Calculated properties

When c-BN(110) on top of cubic CdSe(110) is calculated with r²SCAN+rVV10, the separation work is 0.329 J m⁻², the minimum interfacial distance is 2.37 Å and the interface dipole (ID) is 0.555 eV.

We ran r²SCAN+rVV10 on monolayer CH stacked on monolayer In2Se3-down and found that its E$_b$ is 12.1 meV/Å², its d$_{int}$ is 2.78 Å and its interfacial dipole shift is -0.0566 eV.

We ran r²SCAN+rVV10 on 413 MAX phase AlTi$_4$N$_3$(0001) on top of fcc Cu(111), coincidence cell 3 and found that its separation work is 4.32 J m⁻², its minimum interfacial distance is 2.42 Å and its contact potential V$_c$ is -0.0535 eV.

When orthorhombic Sb$_2$S$_3$(100) on top of fluorite CaF$_2$(110) is calculated with r²SCAN+rVV10, the separation work is 0.281 J m⁻², the minimum interfacial distance is 2.82 Å and the interface dipole (ID) is 0.627 eV.

We ran r²SCAN with HSE06 band edges on a Ga/Si(111) Schottky junction and found that its Schottky barrier to the conduction band is 0.793 eV and its Schottky barrier to the valence band is 0.326 eV. In the lab, Ga on Si shows a Schottky barrier for electrons of 0.78 eV (single crystal, (111) face, 298 K, cleaved surface, 1 monolayer Ga coverage).

When Ni(111)/BeAl$_2$O$_4$(101) is calculated with r²SCAN+rVV10 (remark: this method failed a lab check: a work of adhesion's change between two substrates), the ideal work of separation (W$_{sep}$) is 1.46 J m⁻², the W$_{adh}$ (upper limit 2 × metal surface energy) is 1.46 J m⁻² and the contact angle (CA) is 114 °.

We ran r²SCAN+rVV10 with HSE06 band edges on monolayer LaOI stacked on monolayer BiITe (remark: this method failed a lab check: barrier for holes) and found that its valence-band edge of BiITe above that of LaOI is 1.22 eV.

We ran r²SCAN+rVV10 on monolayer InOBr stacked on monolayer ZrS$_2$ and found that its E$_b$ is 10.9 meV/Å², its d$_{int}$ is 3.36 Å and its interfacial dipole shift is -0.0629 eV.

When hexagonal Nd(0001) on top of fcc Th(111) is calculated with r²SCAN+rVV10, the separation work is 1.98 J m⁻², the minimum interfacial distance is 3.27 Å and the contact potential V$_c$ is -0.244 eV.

We ran r²SCAN+rVV10 on cubic YZn(100) on top of tetragonal Cu$_2$ZnSnSe$_4$(001) (remark: this method failed a lab check: work of separation) and found that its separation work is 3.05 J m⁻².

When rhombohedral Ba$_2$PCl(10-14) on top of cubic Ge(100) is calculated with r²SCAN+rVV10 with HSE06 band edges, the valence-band edge of Ba$_2$PCl above that of Ge is -0.753 eV and the conduction-band edge of Ba$_2$PCl above that of Ge is 0.391 eV.

When spinel Co$_3$O$_4$(111) on top of orthorhombic Si$_2$N$_2$O(100) is calculated with r²SCAN+rVV10, the minimum interfacial distance is 1.91 Å.